We ran r2SCAN on Si-site N complexed with H in the vicinity of the Si(001)–Si4O5N2 interface (2.1 Å into the Si from interface 1) (remark: one site in one model; the passivant doesn't stay bonded at the defect; this method missed its lab check) and found that its Si-H bond length (charge state 0) is 1.492 Å, its harmonic Si-H stretch wavenumber (charge state 0) is 2151 cm-1, its anharmonic Si-H stretch wavenumber (charge state 0) is 2079 cm-1, its harmonic Si-D stretch wavenumber (charge state 0) is 1548 cm-1 and its anharmonic Si-D stretch wavenumber (charge state 0) is 1510 cm-1.